r²SCAN+U+rVV10 predicts that orthorhombic CsFeTi2O6 in #71 has a density ρ of 4.34 g/cm^3 and a formation energy ΔE_cp relative to the most competing phases of 10 meV/atom. r²SCAN gives monoclinic LaMo3N5 in #6 a formation energy per atom of -0.9 eV per atom. r²SCAN+rVV10 predicts that cubic K8LiV4Mn3H24 in #221 has a calculated bandgap energy of 0.0 eV. r²SCAN predicts that CaMnHf2Se6 in I41/amd has a mean atomic volume of 27 Å³ per atom.